First-principles data

compound  symmetry  theory  computed VBM–CBM gap [eV]  observed
monoclinic Ga<sub>3</sub>RbTe<sub>4</sub>  Cm, No. 8  HSE06  1.36  -
LiCu2SbS4  I-42m  HSE06+D3  1.54  -
tetragonal VBeLiO<sub>4</sub>  I-4, No. 82  HSE06  5.29  -
triclinic Li<sub>2</sub>H<sub>4</sub>TeO<sub>6</sub>  P1, No. 1  r²SCAN+rVV10  3.92  -
cubic InAuTh  F-43m, No. 216  HSE06  0.29  -
Zn8Ga4TaSb3N16  P1  HSE06  2.32  -
trigonal Cr<sub>6</sub>ScTe<sub>8</sub>  P-3m1, No. 164  r²SCAN+rVV10  0.00  -
Ir2SnSb4Te  Pnnm  G0W0 with spin-orbit coupling  0.76  -
bismuthinite (Bi<sub>2</sub>S<sub>3</sub>)  Pnma, No. 62  HSE06  1.98  band gap 1.3 eV (298 K)
monoclinic PdZn<sub>15</sub>Sr<sub>8</sub>O<sub>24</sub>  Pm, No. 6  HSE06  2.96  -
tetragonal Al<sub>2</sub>In<sub>3</sub>LiAs<sub>4</sub>Te<sub>2</sub>  P-4m2, No. 115  HSE06  1.47  -
orthorhombic Ir<sub>3</sub>Sr<sub>2</sub>O<sub>9</sub>  Cmcm, No. 63  SCAN  0.13  -
orthorhombic Cd<sub>3</sub>MgS<sub>4</sub>  Cmcm, No. 63  r²SCAN+rVV10  2.20  -
tetragonal SiSe<sub>2</sub>  I-42d, No. 122  G0W0 with spin-orbit coupling  3.97  SiSe2 (phase not stated): band gap 2.4 eV
LaInN2  R-3m  HSE06  1.94  -
monoclinic Zn<sub>2</sub>BiBa<sub>3</sub>RbGe<sub>3</sub>O<sub>14</sub>  P2<sub>1</sub>, No. 4  HSE06  2.85  -
monoclinic TlMgAs  P2<sub>1</sub>/m, No. 11  HSE06  0.68  -
triclinic Ta<sub>2</sub>Ga<sub>9</sub>Ca<sub>8</sub>CsSi<sub>6</sub>TeO<sub>42</sub>  P1, No. 1  r²SCANh  4.64  -
V3Ni13Cu2  Cmmm  r2SCAN  0.00  -
rhombohedral La<sub>2</sub>C<sub>3</sub>O<sub>9</sub>  R-3c, No. 167  HSE06  6.49  -
Mg7Ga8SnSe12S8  Pc  HSE06+D3  0.65  -
Mo3O2S4  Cm  HSE06  1.56  -
Rb31BaLaTi7O32  P1  r²SCANh  3.38  -
triclinic Ba<sub>7</sub>Ca<sub>8</sub>NiO<sub>32</sub>  P1, No. 1  PBE0  4.48  -